compound; space group; case; functional; DOS within ~0.4 eV of EF [states/eV per atom]
NiAl2; No. 164; Al-site Sn (Sn_Al), 1 out of 18; DFT-r2SCAN; 0.407
Pt2GeSi; No. 26; neutral Si on the Pt site (Si_Pt) (next to 2 Ge, 4 Pt and 4 Si), simulation box of 32 atoms; DFT-r2SCAN; 0.268
ZrHfN2; No. 123; -; DFT-PBEsol; 0.308
V5B2Si; I4/mcm; Nb substituting for V (14-fold site), 10% Nb; DFT (LDA); 0.519